We ran DFT (PBEsol) on antimony on the selenium site (SbSe) in NpOSe (P4/nmm, No. 129) (on 1 of 8 sublattice sites) and found that its cell spin magnetic moment is 23.74 μB and its largest local magnetic moment (spin contribution) is 2.747 μB.
When a neutral In vacancy (next to 1 As and 3 P) in In2Al5P3As4 (P1) (42-atom cell) is calculated with MVS, the cell spin magnetic moment is 1.054 μB and the largest local magnetic moment (spin contribution) is 0.353 μB.
We ran MGGAC on a neutral vacant cesium site (VCs) in CsCO₃ (R3̄c, No. 167) (cell size N_atoms = 40) (remark: doubtful: the moment doesn't fit the electron count, so bands are partly filled on this k-mesh) and found that its cell spin magnetic moment is 3.257 μB and its largest local magnetic moment (spin contribution) is 0.313 μB.
We ran r2SCAN+rVV10 on a neutral La vacancy in LaBiO2Te (I4mm) (25-atom cell) and found that its cell spin magnetic moment is 1 μB.